{"formula": "tetragonal HSbSr2", "sg": "P4/nmm, no. 129", "xc": "HSE06 with spin-orbit coupling", "n-side electron DOS mass [m₀]": 0.87, "computed Eg^dir − Eg [eV]": 0.25}
{"formula": "ilmenite AgO3Sb", "xc": "HSE06 with spin-orbit coupling", "n-side electron DOS mass [m₀]": 0.30, "computed Eg^dir − Eg [eV]": 0.02}
{"formula": "tetragonal Mg2N4SiSn", "sg": "I-4, no. 82", "xc": "HSE06 with spin-orbit coupling", "n-side electron DOS mass [m₀]": 0.30, "computed Eg^dir − Eg [eV]": 0.30}
{"formula": "monoclinic Ca2N3V", "sg": "C2/c, no. 15", "xc": "HSE06 with spin-orbit coupling", "n-side electron DOS mass [m₀]": 4.38, "computed Eg^dir − Eg [eV]": 0.08}
{"formula": "hexagonal AcN", "sg": "P63mc, no. 186", "xc": "HSE06 with spin-orbit coupling", "n-side electron DOS mass [m₀]": 0.27, "computed Eg^dir − Eg [eV]": 0.67}